TiVCo2SnBi (P-4m2, tetragonal), (103) facet, non-spin-polarized | DFT (r2SCAN) (remark: may be polar) | specific surface energy 1.83 J/m²
Y6RuO12 (R-3, rhombohedral) | hybrid DFT (HSE06) | computed electronic band gap 1.08 eV
pyrite-type SnN2 | DFT (r2SCAN) (remark: no self-trapped carrier was found) | self-trapping energy EST of a hole 0.00 eV
Na8Ta9N18 (C2/m, monoclinic) | DFT (r2SCAN) | mean atomic volume 12.3 A^3/atom
BaCu2O2 (I41/amd, tetragonal) | r²SCAN+rVV10 | density ρ 6.08 g cm⁻³ | E_compound − E_competing phases 7 meV/atom | atomization energy per atom 4.76 eV per atom
lithium tetrabromopalladate (Cmce, orthorhombic) | r²SCAN+rVV10 | shear modulus 16 GPa | elastic modulus 38 GPa
CoNi8Cu6 (P-3m1) | DFT (r2SCAN) | B0 196 GPa
HfRh4Zn2 (Cmmm, orthorhombic) | DFT (r2SCAN) | net spin moment 0.00 μB per atom
CsPt2Sn (Pmmn, orthorhombic) | DFT (r2SCAN) | net spin moment 0.00 μB per atom
LaCo2P4 (I4/mmm, tetragonal), (110) facet, non-spin-polarized | DFT (PBEsol) | specific surface energy 1.01 J/m²
Ga8Se9 (P3m1, trigonal) | r²SCAN+rVV10 | net spin moment 0.00 μB per atom
Cu3Cd2Si (P4132, cubic) | DFT (r2SCAN) | shear modulus 47 GPa | elastic modulus 125 GPa
Cu2InSn (P4/mmm, tetragonal) | DFT (r2SCAN) | mean atomic volume 17.7 A^3/atom
Ba4Mn3Hf(PO4)8 (C2/m) | r²SCAN+U (remark: the magnetic order is undecided) | max. atomic moment 2.59 μB | saturation magnetisation μ_0M_s 0.05 T | min(E_non-FM) − EFM -3 meV per magnetic atom
HfB4O8 (Pnma, orthorhombic), (011) facet | DFT (r2SCAN) | specific surface energy 0.79 J/m²
W4SiTe8 (F-43m, cubic) | r²SCAN+rVV10 | net spin moment 0.00 μB per atom